Computed values

r²SCAN predicts that Ca₆AgIn₃ in P2₁/m, #11 has an average QTAIM atomic volume of Ca of 17.2 Å^3, an average QTAIM atomic volume of Ag of 47.2 Å^3 and an average QTAIM atomic volume of In of 48.2 Å^3.
r2SCAN+rVV10 gives RbScGeCl6 in P312 a number of 4p electrons per rubidium atom in filled states of 6.0, an occupied Rb 4p band centre relative to the VBM of -9.35 eV, a number of 3d electrons per scandium atom in filled states of 1.5, a number of 4s electrons per germanium atom in filled states of 2.0, an occupied Ge 4s band centre relative to the VBM of -5.32 eV and a number of 4p electrons per germanium atom in filled states of 1.5.
r²SCAN predicts that Ti4Ir3Cu in Fmmm has an unscreened Drude plasma energy of 3.96 eV, a minimum unscreened plasma energy over polarizations of 3.24 eV, a lowest volume plasmon energy E_p of 14.09 eV, an absorptance averaged over the solar spectrum in the opaque limit of 42 %, a visible transmittance T_vis at a film thickness of 10 nm of 26 % and a bandwidth of hyperbolic dispersion of 0.00 eV.
r2SCAN+rVV10 predicts that RbBiSeS in R3m, #160 has an electron density-of-states effective mass of 0.31 m0, a 300 K effective density of conduction-band states N_C of 4.3e+18 cm⁻³, a CB1–CB2 separation of 1.42 eV, a hole mass of 1.6 m0, an effective hole mass for density of states calculations of 10 m0 and an effective density of states in the valence band at 300 K of 8.5e+20 cm⁻³.
r²SCAN gives Ca₄Pt₃Ag in R3̄m, #166 an average QTAIM atomic volume of Ca of 13.0 Å^3, an average QTAIM atomic volume of Pt of 31.6 Å^3 and an average QTAIM atomic volume of Ag of 26.6 Å^3.
r²SCAN gives Ba₂SnIr₃O₁₂ in C2, #5 an energy above the ground-state hull of 86 meV per atom, an atomization energy per atom of 4.98 eV/atom, a ρ_calc of 7.44 g cm⁻³ and a formation energy with SOC of -1.512 eV/atom.
HSE predicts that Rb₃Cd₂Br₃Cl₄ in Immm, #71 has a computed band gap of 3.11 eV.
r²SCAN gives Hf4C3 in R-3m a Hf 5d partial density of states at the Fermi level per eV per Hf atom of 0.50 and a C 2p partial density of states at the Fermi level per eV per C atom of 0.092.
r²SCAN gives YGa₂Sn in P4/mmm, #123 an interband imaginary permittivity ε″ at 0.5 eV of 76, an interband imaginary permittivity ε″ at 0.75 eV of 48, an interband imaginary permittivity ε″ at 1 eV of 34, an interband imaginary permittivity ε″ at 1.25 eV of 34, an interband imaginary permittivity ε″ at 1.5 eV of 32 and an interband imaginary permittivity ε″ at 2 eV of 28.
r2SCAN+rVV10 predicts that Sr3CaBr8 in R-3m has a principal component of the electric field gradient at the strontium site of 3.65 ×10²¹ V/m², a (V_xx − V_yy)/V_zz at the Sr site of 0.03, a magnitude of C_Q(Sr) of 27.0 MHz, a position of the highest-frequency peak in the strontium NQR spectrum of 4.49 MHz, a principal component of the electric field gradient at the calcium site of 1.13 ×10²¹ V/m² and a (V_xx − V_yy)/V_zz at the Ca site of 0.00.
r²SCAN predicts that Pt₉Sn₂Sb in P4/mmm, #123 has a formation energy of -0.30 eV/atom.
r2SCAN shifted to the HSE06 gap gives Tm₆WO₁₂ in R3̄, #148 (remark: 4f levels left out) a direct-transition absorption onset at α = 1 × 10⁴ cm⁻¹ of 4.55 eV, a computed absorption edge offset above E_g of 0.08 eV, a direct-transition absorption onset at α = 10 × 10⁴ cm⁻¹ of 5.09 eV, a direct-transition absorption coefficient α(589 nm) of 0.00 per μm and a photovoltaic efficiency limit of a 0.5 μm film from direct optical transitions of 0.0 %.